Calculated properties

* film of Au(001) on TiSi-terminated Mn5Si3-structured Ti₅Si₃(0001): r2SCAN+rVV10 (remark: this method failed its lab check) work of interfacial separation per unit area 2.78 J/m2, work of adhesion (capped at twice the metal surface energy) 2.78 J/m2, θc 6 degrees
* orthorhombic AlInN₂(010) [wurtzite (10-10)]/tetragonal SrMoO₄(101) junction: r2SCAN+rVV10 interface separation energy 0.90 J/m2, minimum interfacial distance 2.21 Å, interface dipole 1.36 eV
* tetragonal MnGa(001)/cubic AlAs(110) junction: r2SCAN+rVV10 (remark: this method failed a lab check: work of separation) interface separation energy 2.08 J/m2
* orthorhombic Sr₃SiO(100)/orthorhombic Sr₂GeSe₄(010) junction: r2SCAN+rVV10 interface separation energy 1.13 J/m2, minimum interfacial distance 2.47 Å, interface dipole -0.35 eV